Computed values

crystal, symmetry, system, functional, remark, result
gaseous HfMe(NMe2)⁺, -, "doublet, cation of: (dimethylamido)(methyl)hafnium", ωB97X-D3(BJ), -, Hirshfeld charge on Hf 0.96 e; sum of Hirshfeld atomic charges over the CH3 ligand -0.06 e; sum of Hirshfeld atomic charges in the dimethylamido ligand 0.10 e; Hirshfeld spin density on Hf 0.96; Hirshfeld spin population on CH₃ 0.03; Hirshfeld spin population on the dimethylamido ligand 0.01
amorphous SiO2 with 4.1 Si-CH3 per nm², -, "etch step (*O)3Si(CH3) + HF(g) + NH3(g) → (*O)2SiF(CH3) + *OH + NH3(g) (HF breaking the Si-O back bond, with NH3 as the proton's relay), at the Si that starts bonded to O at 1.62, O at 1.64, O at 1.67 and C at 1.85 Å, whose 1.62 Å bond breaks, 1.45 nm² cell", r2SCAN+rVV10, may include the release of crowding strain; one patch of a glass that a learned potential made; one site of one small amorphous model, vibrational zero-point energy of the separated products relative to that of the separated reactants 0.07 eV
unmodified copper (111), -, "ordered monolayer of the carboxylic acid C12H22O2 (R-COOH → RCOO* + ½ H2, R = undec-10-enyl)", r2SCAN+rVV10 on rev-vdW-DF2 geometries, this kind of calculation missed its lab check, "most stable coverage by energy per molecule (among 3.64, 4.55 and 5.21) 5.21 molecules/nm²"
NiSi2 (nickel disilicide), "Fm-3m, #225", "freestanding (111) thin film (t = 1.24 nm), [10-1] transport at 300 K, 12 atomic layers, two Si-terminated surfaces with an as-cut outer Si–Ni interlayer distance of 0.78 Å", RPBE on rescaled r2SCAN geometries, not checked against measurements, ballistic-limit G/W (chemical potential shift Δμ = -0.2 eV) 6.36 G₀/nm; ballistic-limit G/W (chemical potential shift Δμ = -0.1 eV) 7.00 G₀/nm; ballistic-limit G/W (chemical potential shift Δμ = +0.1 eV) 9.80 G₀/nm; ballistic-limit G/W (chemical potential shift Δμ = +0.2 eV) 9.89 G₀/nm